Calculations on Me2AlCl on H-terminated Si(111) (one H per top-layer Si atom) (coverage 0.87 × 10¹⁴ cm⁻², molecular state) with ωB97M-V//r2SCAN+rVV10 (remark: not checked against measurements; counts from the monomer, though the vapour can be largely dimers) yield an adsorption energy E_ads (negative = exothermic) of -0.48 eV.
With r2SCAN-D4//ωB97X-D3(BJ), we obtain for gas-phase Mo(CO)3(PF3)⁺ production via e⁻ + Mo(CO)4(PF3) → Mo(CO)3(PF3)⁺ + CO + 2e⁻ (remark: not checked against measurements) a thermochemical reaction threshold ΔE(0 K) of 10.02 eV.
With r2SCAN, we obtain for the Ta adatom on Si-terminated C40 TaSi2(10-10) (top atoms shifted to the lowest form found in the cut's own cell) (remark: not checked against measurements; its lowest form is Ta on Si's site plus Si adatom; a lower path may exist; uses lower magnetic states in which it wasn't relaxed; this form of the face wouldn't be stable in equilibrium) a jump attempt frequency across [010] in Vineyard's harmonic transition state theory of 6.0 THz and a magnitude of the imaginary frequency at the saddle point, across [010] of 1.6 THz.
With r2SCAN+rVV10, we obtain for one NO molecule in hydrogenated amorphous silicon nitride (SiN:H) with 20% H (modelled as Si44N62H26) (remark: not checked against measurements; the glass is a bond-switching model; the search can miss sites where the gas takes an electron or reacts; for the intact gas, which may also react with the glass; in some cells the gas is partly an ion, which semilocal DFT favours, or the gas reacts beyond the saddle, or some of the gas's spin passes to the glass, or a lower site may be missing) a median diffusion activation energy ED (5 cells, maximum along the most favourable pathway through the glass, measured from the most stable site) of 1.75 eV and a diffusion activation barrier ED with zero-point vibrational energy (deepest well to the highest point on the easiest path through the amorphous matrix, median for 5 cells) of 1.77 eV.
Calculations on V_O near the a-SiO2/a-InGaZnO4 interface (mixed In/Si/Zn coordination (1/1/1), 0.7 Å inside a-InGaZnO4 from interface 2) with TASK (remark: one site in one model; one charge is only metastable; the glass itself may hold the carrier; a lower structure may be missing; the same calculation in HSE06 missed its lab check) yield a Fermi level above the amorphous InGaZnO4 VBM at which charge states +2 and +1 have equal formation energy of 2.81 eV and a Fermi level above the amorphous InGaZnO4 VBM at which charge states +2 and 0 have equal formation energy of 2.49 eV.
With HSE06, we obtain for Si on Hf's site near the interface of amorphous HfO2 on amorphous InGaZnO4 (2.5 Å into the amorphous HfO2 from interface 2, at a site bonded to 6 O) (remark: one site in one model; a metastable level; the glass itself may hold the carrier; includes a wider rearrangement of the stack; this method missed its lab check; includes rebonding) a vertical CTL (+1 → 0) referenced to the VBM of a-InGaZnO4 of 3.11 eV, an energy gained by relaxing the defect in charge state 0 from the geometry of charge state +1 of 2.21 eV and a configuration-coordinate difference ΔQ between the +1 and 0 charge states of 7.7 amu^½ Å.
Calculations on the gas-phase reaction Co(acac)(CO)2 → Co(acac)(CO) + CO (acac: acetylacetonato) with CCSD(T)//PBE0-D3(BJ) (remark: a ground state's spin is unsure; the program warned about an electronic state) yield a BDE at 298 K of 90.3 kJ mol⁻¹.
Calculations on the gas-phase dissociation BF3(SMe2) → BF2(SMe2) + F with r2SCAN-D4//ωB97X-D3(BJ) (remark: not checked against measurements) yield a BDE at 0 K of 7.00 eV.
With PBEsol, we obtain for the O interstitial solute at the 64° (8 -9 1 12)/(3 2 -5 -18) asymmetric GB in hcp-Ru (159 sites prescreened with a machine-learned potential, this one at rank 99 from the most stable, 0.8 solute atoms per square nanometre) (remark: not checked against measurements) a segregation energy relative to the most stable bulk Ru site (negative = bound) of -0.76 eV.
With HISS, we obtain for substitutional N at the O site in amorphous In2O3 (site: O, original bonds: O–In 2.07 Å, O–In 2.08 Å, O–In 2.14 Å) (remark: a learned potential made the glass; not checked against measurements, and a related check on crystals missed; one site in one model) a reaction energy for filling the oxygen vacancy with ½N2 (charge state 0 → -1, Fermi level at the CBM, negative if favorable) of 0.83 eV and a reaction energy for filling the oxygen vacancy with ½N2 (charge state +2 → -1, Fermi level at the CBM, negative if favorable) of 1.32 eV.
With PBEsol, we obtain for the Ta-terminated rock-salt TaN(111) / bcc W(110) junction (bottom-up sequence, lattice matching 5:6 (surface cells), largest strain 1%, in-plane rotation of close-packed rows 19° per successive crystal) (remark: the same calculation in r2SCAN missed its lab check; an idealized interface) a work of adhesion between TaN (bottom) and W (top) of 5.65 J/m^2.
With HISS, we obtain for Si DB with Si_2O backbonding near the HfSiO4/Si(001) interface (0.6 Å into the Si from interface 2, the lower (001) face of Si against HfSiO4, total charge 0, reaction: Si• + H2O → Si-OH + H) (remark: one path at one site in one model; the bonds that change differ from those named; the released atom ends up bonded, not free; not checked against measurements) a TS energy referenced to the separated reactants, neutral dangling bond and gas-phase H2O of 0.54 eV.
Calculations on one Mo atom on free-standing monolayer 1H-MoSe2 with one Mo vacancy with RPBE on r2SCAN+rVV10 geometries (remark: not checked against measurements; a trap on the path costs more to leave; leaving the opening costs more) yield a penetration barrier through the sheet from the landing site of 0.05 eV.
With HSE06, we obtain for a Sn atom occupying an Al lattice site in alpha-Al2O3 in #167 (remark: the host's gap may be too narrow; this method missed its lab check) a (+/−) defect level above the top of the valence band of 5.82 eV and a (+/−) defect level below the bottom of the conduction band of 2.29 eV.
With r2SCAN, we obtain for an O atom (bonded to 4 In; to 3 In without the defect; 2.91 Å from the defect) at interstitial H (charge -1; as H on metal; nearest metals In at 1.9 Å, In at 1.9 Å, Zn at 3.0 Å, Ga at 3.3 Å and In at 3.4 Å) in amorphous multicomponent oxide with In, Ga and Zn cations in a mole ratio of 2:2:1 (remark: not checked against measurements; a learned potential made the glass; usually not the lowest form at this charge; without the cell's charged background, about 0.2 eV higher per unit of positive charge; with the core hole its sign may differ) an initial-state chemical shift of the O 1s binding energy from its mean in the defect-free film of -0.29 eV and an initial-state O 1s core-level binding energy shift relative to the same atom in the defect-free structure of -0.01 eV.
Calculations on a Zr atom occupying a Zn lattice site in wurtzite ZnO in #186 (charge state +2, free-carrier scattering neglected, defect concentration 1 × 10²⁰ cm⁻³) with r2SCAN + T-matrix and Boltzmann transport (remark: this method missed its lab check on dopants that give free carriers; the defect's scattering is probably a little low; the change in the bonds probably reaches beyond the atoms calculated; the longest shear waves are probably too slow) yield an average phonon-defect scattering rate at 0.5 THz of 1.4 ns⁻¹ and an average phonon-defect scattering rate at 1 THz of 24 ns⁻¹.
With HSE06 on r2SCAN geometries, we obtain for an O atom (bonded to 3 In; 2.45 Å from the defect) at an O vacancy holding two H (charge 0; as two H on metals; the missing O was bonded to 2 In and 2 Ga; nearest metals Ga at 1.7 Å, Ga at 2.2 Å, In at 2.4 Å, In at 2.4 Å and Zn at 3.6 Å) in amorphous multicomponent oxide with In, Ga and Zn cations in a mole ratio of 4:2:3 (remark: such values missed their lab check; a learned potential made the glass) an electric quadrupole coupling constant C_Q of the O-17 nucleus of 6.16 MHz.
Calculations on Zn at the Σ5 (310)[001] symmetric tilt grain boundary in fcc Rh (substituting for Rh 2.3 Å from the boundary plane, one solute atom per 0.91 nm²) with r2SCAN (remark: this method missed its lab check) yield a solute segregation energy, referenced to a substitutional site in bulk Rh (negative values favour segregation) of -0.03 eV.
With LDA, we obtain for wurtzite Al0.75Sc0.25N containing 16.7 at.% yttrium relative to total cations (Al28Sc12Y8N48 SQS (one configuration), (0001) film strained biaxially by +1%, homogeneous +P to -P or reverse switching through the layered hexagonal structure) (remark: not checked against measurements) a switching barrier Eb of 137.7 meV per formula unit and a reaction energy of polarization switching, E_final − E_initial, without dopant rearrangement of 0.3 meV per formula unit.
Calculations on a Ge atom occupying a N lattice site in wurtzite AlN in #186 (net magnetization 2 μB (q = +3), 3 μB (q = +2)) with HISS (remark: one charge is never the lowest (negative U)) yield a configuration-coordinate difference ΔQ between the q = +3 and q = +2 equilibrium geometries of 5.91 amu^½ Å and a maximum ionic displacement between the +3 and +2 charge states of 0.63 Å.
With binary-encounter-Bethe (BEB) theory on Hartree-Fock orbitals with an ωB97M-V threshold, we obtain for gaseous SiMe(NMe2)3 (name: tris(dimethylamino)(methyl)silane) (remark: not checked against measurements) a total electron ionization (EI) cross-section maximum of 28.8 Å² and an E(σ_max) for electron-impact ionization of 76 eV.
Calculations on a N atom occupying an O lattice site complexed with a F interstitial in quartz (SiO2) in #154 (charge +1, spin 1/2, about C1 symmetry, nucleus: O with 2 Si at 1.58 to 1.64 Å, 2.68 Å from the atom with the most spin) with HSE06 yield an isotropic hyperfine interaction with the oxygen-17 nucleus of -2.43 MHz, a ¹⁷O anisotropic HFCC A_aniso (A∥ = A_iso + 2A_aniso) of -3.99 MHz, a ¹⁷O NQCC of -5.53 MHz, an EFG asymmetry (Vxx − Vyy)/Vzz of 0.22, a N↑ − N↓ in the atom's Voronoi cell of 0.020 electrons and a p contribution to the site's PAW-sphere spin magnetisation of 0.018 electrons.
With one-shot HSE06 on r2SCAN+rVV10 orbitals and geometries, we obtain for an isolated slab of 5 cation layers cleaved from bulk rutile SnO2 (P42/mnm) along the (101) plane (clean surface) (remark: this method missed its lab check; the k-mesh can miss a band edge) a bulk-referenced ionization potential (average of the two surfaces) of 8.67 eV.
Calculations on a C atom (bonded to H, C and S, and to Al of the surface; one of 2 alike) of intact adsorbed thiophene on clean NiAl(110) (surface concentration Γ = 1.08 nm⁻²) with r2SCAN on r2SCAN+rVV10 geometries yield a ground-state QTAIM charge of C of -0.60 e, a final-state partial charge on C from Bader analysis, including the charge of the core hole of -1.26 e and a gain in QTAIM electron population of the adsorbate due to the core hole (exaggerates the charge transfer) of 0.71.
Calculations on an adlayer of OH on Si-terminated C49-TiSi2(021) (axes a < c < b) (1.36 nm² cell) with r2SCAN+rVV10//rev-vdW-DF2 (remark: not checked against measurements) yield an average formation energy per adsorbate with respect to H2O and H2 gases, 0.7 adsorbates/nm² of -1.47 eV, an average formation energy per adsorbate with respect to H2O and H2 gases, 2.2 adsorbates/nm² of -1.43 eV, an average formation energy per adsorbate with respect to H2O and H2 gases, 3.7 adsorbates/nm² of -1.37 eV, an average formation energy per adsorbate with respect to H2O and H2 gases, 5.9 adsorbates/nm² of -1.30 eV and an average formation energy per adsorbate with respect to H2O and H2 gases, 7.4 adsorbates/nm² of -1.27 eV.
Calculations on gaseous MoCl4F with ωB97X-D3(BJ) yield a magnitude of the dipole moment of 0.47 D.
With PBEsol, we obtain for the coincidence interface of Cu(111) with Al-terminated α-Al2O3(0001) (13:4 coincidence cell, rotation angle 13.9°, Al2O3 strained by -4.2% and -4.2%) (remark: not checked against measurements; an idealized interface; the partner is strained, as a thick film wouldn't be) a cleavage energy within the Cu, with the interfacial Cu layer remaining attached of 3.03 J/m^2.
Calculations on an O atom (bonded to 3 In; 3.43 Å from the defect) at an O vacancy holding one H (charge +1; as H on metal; the missing O was bonded to 4 In; nearest metals In at 2.1 Å, In at 2.2 Å, In at 2.8 Å, Zn at 3.2 Å and In at 3.2 Å) in amorphous indium zinc oxide with an atomic In:Zn ratio of 1:1 with HSE06 on r2SCAN geometries (remark: such values missed their lab check; a learned potential made the glass; includes a lasting rearrangement of the glass) yield an electric quadrupole coupling constant C_Q of the O-17 nucleus of 5.90 MHz.
With PBE0-D3(BJ)//ωB97X-D3(BJ), we obtain for gaseous NbI (name: niobium monoiodide) (remark: not checked against measurements; a ground state's spin is unsure) an AEA of 1.34 eV.
With r2SCAN+rVV10, we obtain for gadolinium and scandium co-doped monoclinic Hf0.5Zr0.5O2 (P21/c) on 6.25% and 6.25% of cation sites respectively, with 3.12% of O sites vacant for charge compensation (no applied stress, one SQS realization with cell contents Hf14Zr14Gd2Sc2O62) an average Born effective charge of Gd of 3.94 e, an average Born effective charge of Hf of 5.11 e, an average Born effective charge of Zr of 5.18 e, an average Born effective charge of Sc of 3.93 e and an average Born effective charge of O of -2.58 e.
With rev-vdW-DF2 on r2SCAN+rVV10 geometries, we obtain for single Pt atom on defective monolayer h-BN (divacancy, free-standing) (remark: the same calculation in r2SCAN+rVV10 missed its lab check) a binding energy at the most stable site, relative to the free atom (positive = bound) of 8.19 eV, a transition-state energy for penetration relative to the free atom of -7.93 eV, a ΔE_min (ref. adatom on pristine sheet) of -6.40 eV and an energy change from an adatom on the pristine sheet to the transition state for crossing the sheet of -6.14 eV.
With LDA, we obtain for 3-layer MoS2 with AbA BcB AbA stacking (site order: bottom to top, uppercase = anion) (remark: not checked against measurements) a valence band maximum with respect to the top-surface vacuum level of -5.425 eV and an E_CBM w.r.t. the vacuum above the top surface of -4.480 eV.